Computed values

Formula  Space group  System  Method  Remark  Defect formation enthalpy ΔHf [eV]
ordered Hf0.5Zr0.5C  R-3m, no. 166  neutral point defect V_Hf, 32-atom cell, from the pure elements  DFT-PBEsol  -  9.98
NbPb2ScO6  Amm2, no. 38  neutral point defect Nb_i, 30-atom cell, from the pure elements  DFT (LDA)  -  2.97
ordered Ge0.5Si0.5O2  I-4, no. 82  neutral point defect Ge_Si, 30-atom cell, from the pure elements  MACE-MPA-0 (machine-learned potential)  -  3.51
NbTaY2O8  C2, no. 5  neutral point defect V_Y (site 1 of 2), 24-atom cell, from the pure elements  DFT-r2SCAN  -  15.77
ordered Sn0.125Si0.875  Pm, no. 6  neutral point defect V_Si (site 5 of 14), 32-atom cell, Sn-rich  DFT-PBE  -  2.00
Sn4S4SeTe3  R3m, no. 160  neutral point defect Sn_Te, 24-atom cell, from the pure elements  DFT (LDA)  doubtful: it includes the strain energy of another functional's geometry  0.35
CuO  P42/mmc, no. 131  neutral point defect V_O, 32-atom cell, Cu-rich  PET-OMat-S (machine-learned potential)  -  0.72
TiZrGe2Si2  F222, no. 22  neutral point defect Zr_Ti, 36-atom cell, from the pure elements  PET-OMAD-S (machine-learned potential)  -  -0.31
ZrAl3-type Pd3Tl  I4/mmm  neutral Pd vacancy (site 1 of 3), 32-atom cell, Pd-rich  PET-OMat-S (machine-learned potential)  -  0.87
Mg3Zn3Se5O  R3  neutral Zn vacancy (site 1 of 3), 24-atom cell, from the pure elements  PBE+D3  doubtful: it includes the strain energy of another functional's geometry  3.13
B2 AlRu  -  neutral point defect H_i, 32-atom cell, Al-rich  DFT-PBEsol  -  0.22
BN  P-6m2, no. 187  neutral point defect B_i, 48-atom cell, N-rich  optB86b-vdW  doubtful: it includes the strain energy of another functional's geometry  8.60
W3MoS8  Pmm2  neutral S vacancy (site 4 of 4), 24-atom cell, from the pure elements  SevenNet-l3i5+D3(BJ) (machine-learned potential)  -  3.28
ordered AlP0.5Sb0.5  P-4m2, no. 115  neutral point defect V_P, 32-atom cell, from the pure elements  LAK  doubtful: it includes the strain energy of another functional's geometry  4.45
InAlN2  P3m1  neutral Al-on-In antisite (site 2 of 4), 48-atom cell, from the pure elements  PBE+D3(BJ)  doubtful: it includes the strain energy of another functional's geometry  -3.42
Zn2CdMg3O6  Cm, no. 8  neutral point defect Cd_Zn (site 1 of 2), 36-atom cell, from the pure elements  PBEsol+D3(BJ)  doubtful: it includes the strain energy of another functional's geometry  0.76